Calculated properties

Crystal, Space group, experiment, Theory, Remark, Formation energy [eV per atom]
Zn3SnS4, I-42m, -, hybrid DFT (HSE06), -, -0.68
Ba₂LuO₆Pd, Fm-3m, -, MACE-MPA-0 (machine-learned potential), -, -2.34
AuCa₄Ga, P4/mmm, -, DFT (PBEsol), -, -0.44
InNSc₂, P6₃/mmc, -, vdW-DF2, doubtful: it includes the strain energy of another functional's geometry, -1.13
GaAl2P3, Immm, -, SG4, -, -0.26
SeSiY₂, I4₁/amd, -, DFT (r2SCAN), -, -1.55
MgHg3S2Te2, R3m, -, DFT (r2SCAN), -, -0.39
BLi₂O₄Sc, I-4, -, RPA@r²SCAN, -, -2.76
Ag₂In, C2/c, -, BLYP, doubtful: it includes the strain energy of another functional's geometry, 0.08
S₂Y₃, R-3m, -, r²SCAN+SOC, -, -1.85
GeO2, P21/c, GeO2 (amorphous): formation enthalpy -128.4 kcal/mol (298 K), DFT (r2SCAN), -, -1.74
Co2WSi6, C222, -, SevenNet-0 (machine-learned potential), -, -0.17
wurtzite zinc monoselenide, P6₃mc, ZnSe (F-43m): formation enthalpy -163 kJ/mol, hybrid DFT (HSE06), doubtful: it includes the strain energy of another functional's geometry, -0.86
Co₃CuW₂, R-3m, -, DFT (PBEsol), -, 0.09
Al₃As₂CuS₂, P-4m2, -, DFT (LDA), -, -0.67
BiO₄Tl, Cmmm, -, vdW-DF-cx, "doubtful: the cells may differ in a second way, such as a distortion that only some of them made, so their differences needn't come from the stated change", -0.84